When the reaction O-MoCl4* + H2O → O-MoCl3(OH)* + HCl (co-reactant's ligand exchange; following O-H* + MoCl5 → O-MoCl4* + HCl; the grafted Mo is bonded to two O of the surface) on hydroxylated (1̄11) surface of monoclinic HfO₂, bearing 2.3 terminal and 2.3 bridging OH groups per square nanometre (slab model with a 1.31 nm² lateral cell) is calculated with r2SCAN+rVV10, the Bader charge of the reacting Mo atom at the transition state is 2.33 e, the Bader charge of the reacting Cl atom at the transition state is -0.72 e, the Bader charge of the reacting O atom at the transition state is -1.19 e and the Bader charge of the reacting H atom at the transition state is 0.62 e.
We ran r2SCAN+rVV10 on reconstructed bare β-Si₃N₄(0001) after substitution of Cl for N (2.7 N sites per nm², 3 Cl per site) (periodic surface cell, 1.50 nm² in area) (remark: a rebuilt layer, which a real surface needn't reach) and found that its shift of the vacuum level from the unmodified surface (against the potential deep in the slab) is 0.12 eV.
We ran HSE06-D3//r2SCAN+rVV10 on MgCp2 adsorbed on bare anatase TiO2(101) (adsorbed as the whole molecule, 0.86 per square nanometre) (remark: not checked against measurements; partly dissociated, with a bond stretched by over 18%) and found that its adsorption energy (negative if bound) is -1.48 eV.
When a C atom (in C4H12NSi; bonded to 3 H and C; one of 2 alike) of the adsorbed product of the step Si-H* + SiH2(NEt2)2 → Si-SiH2(NEt2)* + HNEt2 on Si(100)-(2×1), with one H on each dimer atom (coverage 0.85 per nm²) is calculated with PBEsol ΔSCF on r2SCAN+rVV10 geometries (remark: not checked against measurements; the product may have lower forms), the core-level C 1s binding-energy shift (relative to C bonded to 3 H and C in gaseous SiH2(NEt2)2) is -0.78 eV.
We ran PBEsol ΔSCF on r2SCAN+rVV10 geometries on a Si atom (bonded to O and 3 Ir of the surface) of reacted SiH3 (split into Si (on Ir and O), OH (with O from the slab, with no bond to the surface) and 2 × H (on Ir)) on Ir(111) with a quarter monolayer of O adsorbed at fcc hollows in a (2×2) pattern (coverage 0.98 × 10¹⁴ cm⁻²) (remark: not checked against measurements; other products may be lower) and found that its core-level Si 2p3/2 binding-energy shift (relative to Si bonded to 4 H in gaseous SiH4, after adding the adsorbate-free surface's work function) is -0.90 eV.
We ran HSE06 on a near-interfacial V_Si center in a SiO₂-on-Si(110) stack (1.0 Å into the Si from interface 1, at a site bonded to 1 O + 3 Si) (remark: one site in one model; shallow levels aren't counted; includes a wider rearrangement of the stack) and found that its stable charge with the Fermi level at the VBM of Si is 1 e and its stable charge with the Fermi level at the CBM of Si is -1 e.
We ran r2SCAN on a Zn atom (bonded to 4 O and 1 H; to 4 O without the defect; 1.76 Å from the defect) at an O vacancy holding two H (charge 0; as two H on metals; the missing O was bonded to 2 In and 2 Zn; nearest metals In at 1.9 Å, In at 2.2 Å, Zn at 2.3 Å, Zn at 2.3 Å and Ga at 3.4 Å) in amorphous InGaZnO₄ with a low mass density of 5.24 g cm⁻³ (remark: not checked against measurements; a learned potential made the glass; with the core hole its sign may differ) and found that its initial-state Zn 1s binding-energy shift (relative to its element's mean in the defect-free film) is 0.60 eV and its initial-state Zn 1s binding-energy shift (relative to the same atom without the defect) is 0.45 eV.
When Cu in place of Sc at the Σ11 (113)[11̄0] symmetric tilt boundary of an L1_2 Al₃Sc bicrystal (optimal segregation site, A = 1.11 nm² per solute atom) is calculated with r2SCAN, the shortest Cu-Al distance from the solute is 2.41 Å, the shortest Cu-Sc distance from the solute is 2.87 Å, the Bader charge of the Cu solute is -1.29 e and the Voronoi volume of the Cu solute is 16.1 Å³.
When the reaction Si2H6(g) + H* → Si2H5* + H2(g) (exchange with a surface group; the molecule's Si atom gives one of its own H atoms to the leaving group, and takes the surface's) at a surface Ge atom next to Si on H-covered Si(001)-2×1 (2.36 nm² cell) is calculated with transition-state theory on rev-vdW-DF2//r2SCAN+rVV10 (remark: not checked against measurements), the log10 of the rate of crossing the barrier in s⁻¹ (from the gas at 1 Torr, per free site, 400 °C) is -9.5, the log10 of the rate of crossing the barrier in s⁻¹ (from the gas at 1 Torr, per free site, 600 °C) is -6.4, the log10 of the rate of crossing the barrier in s⁻¹ (from the gas at 1 Torr, per free site, 800 °C) is -4.4, the log10 of the rate of crossing the barrier in s⁻¹ (from the gas at 1 Torr, per free site, 1000 °C) is -3.0, the log10 of the rate constant of crossing the barrier in s⁻¹ (from the adsorbed state, 400 °C) is -1.1 and the log10 of the rate constant of crossing the barrier in s⁻¹ (from the adsorbed state, 600 °C) is 2.3.
We ran transition-state theory on HSE06-D3(BJ)//r2SCAN+rVV10 (no better than guessing on published processes) on the initial uptake of MoOCl4 with no inhibitor on amorphous MoO₃ slab model of molybdenum native oxide with 4.1 OH/nm² compared to an amorphous SiO₂ slab with 4.1 OH/nm² (at 10 Pa precursor) (remark: r2SCAN+rVV10 missed its lab check on sticking probabilities; first steps on ideal surfaces, not a film's selectivity; one patch of a glass that a learned potential made; the limits are for a further step that takes 1 s or no time; the slab has a lower form; this approach missed its lab check on selectivity; uptake on oxidised Mo is rough) and found that its lower limit of log10 of the uptake rate on oxidised Mo over that on SiO2 (250 °C) is -8.6, its lower limit of log10 of the uptake rate on oxidised Mo over that on SiO2 (400 °C) is -9.5, its lower limit of log10 of the uptake rate on oxidised Mo over that on SiO2 (550 °C) is -10.1, its upper limit of log10 of the uptake rate on oxidised Mo over that on SiO2 (250 °C) is -3.1, its upper limit of log10 of the uptake rate on oxidised Mo over that on SiO2 (400 °C) is -2.3 and its upper limit of log10 of the uptake rate on oxidised Mo over that on SiO2 (550 °C) is -1.8.
When In substituting for Nb at the (112) coherent twin boundary in niobium (Im3̄m, #229) (after a lateral shift from the ideal structure) is calculated with PBEsol on r2SCAN geometries (remark: not checked against measurements; the reference site may not be converged), the segregation energy (on the site nearest the fault plane, negative if bound) is -0.055 eV.
When SiI₃OCH(CH₃)₂ on the Si-terminated C49-TiSi₂(021) surface (a < c < b) is calculated with rev-vdW-DF2, the zero-point energy change on adsorption is 0 eV, the net Bader charge on the adsorbate is -0.16 e, the work function change on adsorption (one adsorbate per 1.36 nm²) is -0.39 eV and the highest harmonic wavenumber of the adsorbate is 3022 cm-1.
We ran optB88-vdW//rev-vdW-DF2 on the elementary step Mo((CH₃)₃CN)(NH)* → Mo(NH)* + (CH₃)₃CN* over β-Mo₂N(001) with mixed Mo/N termination (remark: this method puts whole depositions too far uphill; the program warned about an electronic state) and found that its reaction energy (each species adsorbed separately) is 1.15 eV.
We ran PBE0-D3(BJ)//ωB97X-D3(BJ) on the gas-phase dissociative ionization e⁻ + SnMe(CF3) → Sn(CF3)⁺ + CH3 + 2 e⁻ (remark: not checked against measurements) and found that its thermochemical threshold energy at 0 K is 10.07 eV.
When the carbon interstitial (Cᵢ) in purple plague (Fm3̄m, #225) (in equilibrium with CH₄ and H₂ at 1 bar each, compound phases excluded) is calculated with RPBE on rescaled r2SCAN geometries (remark: not checked against measurements), the log10 of the solubility in C atoms per host atom (100 °C) is -50.5, the log10 of the solubility in C atoms per host atom (400 °C) is -25.5 and the log10 of the solubility in C atoms per host atom (800 °C) is -13.7.
When antisite nitrogen on the aluminum sublattice (N_Al) in w-aluminum nitride (charge -2, spin 1, about Cs symmetry, nucleus: N with 1 N at 1.33 Å and 3 Al at 1.92 to 1.93 Å, 1.33 Å from the atom with the most spin) is calculated with PBEsol on HSE06 geometries, the isotropic ¹⁴N hyperfine coupling a is -2.39 MHz, the axial ¹⁴N hyperfine coupling b (A∥ = a + 2b) is -3.65 MHz, the quadrupole coupling eQVzz/h of ¹⁴N is 1.87 MHz and the net spin on the atom (in its Voronoi cell) is 0.304 electrons.
We ran rev-vdW-DF2 on BH₃ adsorbed on the Ni(111) surface and found that its shortest bond from adsorbate B to surface Ni is 2.01 Å, its shortest bond from adsorbate H to surface Ni is 1.74 Å and its B-H bond length within the adsorbate is 1.28 Å.
We ran r2SCAN ΔSCF on r2SCAN+rVV10 geometries on a Cl atom (bonded to Hf, and to Al of the surface; one of 2 alike) of intact adsorbed HfCl4 on bare a-Al₂O₃ (coverage 0.90 × 10¹⁴ cm⁻²) (remark: its lab check passed, but had no case like this; one small patch, and a learned potential made the glass; at best metastable, as a reacted form is lower) and found that its core-level Cl 2p3/2 binding energy (from the vacuum level of the adsorbate-free surface, calibrated to one measured line) is 205.41 eV.
When the TiSi(210) surface reaction TiCl₄* → TiCl₃* + Cl* (Si-terminated slab, cell edges b < c < a) is calculated with RPBE//rev-vdW-DF2, the activation barrier from the adsorbed reactant is 0.31 eV and the energy of the transition state relative to the gas-phase reactant is -0.48 eV.
When the surface reaction Rh(acac)2(ads) + O(ads) → Rh(CH₃C(O)CHC(CH₂)O)(acac)(ads) + OH(ads) on Rh(111) (acac: acetylacetonate) is calculated with RPBE//rev-vdW-DF2, the activation barrier from the separately adsorbed reactants is 0.98 eV.
We ran ωB97M-V/SMD//B3LYP-D4 on the aqueous cleavage of the Ge-O bond of Ge(OH)3-OSiH3 (a cluster model of SiGe's oxide) by two HF (microsolvated by 3 additional H2O, c(preassociated etchant) = 1 mol/L, associative path) (remark: this method missed its lab check) and found that its Gibbs energy of the third intermediate relative to the separated reactants (adduct, 25 °C) is 13.1 kJ/mol, its Gibbs energy of the fourth transition state relative to the separated reactants (H transfer, 25 °C) is 26.0 kJ/mol, its Gibbs energy of the fourth intermediate relative to the separated reactants (adduct, 25 °C) is 16.4 kJ/mol, its Gibbs energy of the fifth transition state relative to the separated reactants (Ge-O breaks, 25 °C) is 24.9 kJ/mol and its Gibbs energy of the product complex relative to the separated reactants (25 °C) is 4.3 kJ/mol.
We ran RPBE//rev-vdW-DF2 on Me-amd adsorbed on Ru(0001) (Me-amd: N,N'-dimethylacetamidinate) (remark: the same calculation in rev-vdW-DF2 missed its lab check) and found that its formation energy (against CH4(g), NH3(g) and H2(g)) is 4.89 eV.
When the model's only Zn atom bonded to five O in the amorphous InGa3Zn2O8 in a stack of bilayer of a-Al₂O₃ on top of a-InGa₃Zn₂O₈ is calculated with PBEsol on HSE06 geometries (remark: atoms' shifts narrowly missed their lab check; one small model of the interface), the initial-state Zn 2p binding-energy shift (relative to the mean line inside the amorphous InGa3Zn2O8) is 0.05 eV.
We ran r2SCAN on HSE06 geometries on the carbon-fluorine pair (Cᵢ–Fᵢ) in 4H-silicon carbide (4H polytype, charge -2, spin 1/2, about Cs symmetry, nucleus: C with 4 Si at 1.84 to 1.90 Å, 2.64 Å from the atom with the most spin, mean of 2 alike) (remark: in a test radical the isotropic part was over 25% off the all-electron value) and found that its isotropic ¹³C hyperfine coupling a is 65.7 MHz and its axial ¹³C hyperfine coupling b (A∥ = a + 2b) is 5.05 MHz.